Calculated properties

* AuAl2 (space group Fm-3m, #225), interstitial phosphorus (P_i), P kicks out one Au and occupies its site, PH3 and H2 partial pressures of 1 bar each, neglecting compound formation: DFT (r2SCAN) (remark: not checked against measurements; the lowest interstitial has a host atom off its site, which may take a high barrier to reach; in the undisturbed crystal it would dissolve less, bind to vacancies more strongly and perhaps move faster) log₁₀ solubility of P (P/host atomic ratio) at 100 °C -20.9, log₁₀ solubility of P (P/host atomic ratio) at 400 °C -10.9, log₁₀ solubility of P (P/host atomic ratio) at 800 °C -6.0
* Co (space group P6_3/mmc, #194), vacancy-trapped phosphorus, FM, equilibrium vacancies, p(PH3) = p(H2) = 1 bar, compound formation neglected: RPBE (remark: not checked against measurements; beyond the dilute limit, so only a formal value) log₁₀ solubility of P (P/host atomic ratio) at 100 °C 7.4, log₁₀ solubility of P (P/host atomic ratio) at 400 °C 4.8, log₁₀ solubility of P (P/host atomic ratio) at 800 °C 3.7
* Ti2AlC (space group P6_3/mmc, #194), interstitial phosphorus (P_i), PH3 and H2 partial pressures of 1 bar each, compound formation neglected: PBEsol on rescaled r²SCAN geometries (remark: not checked against measurements; beyond the dilute limit, so only a formal value) log₁₀ solubility of P (P/host atomic ratio) at 100 °C 9.4, log₁₀ solubility of P (P/host atomic ratio) at 400 °C 5.5, log₁₀ solubility of P (P/host atomic ratio) at 800 °C 3.8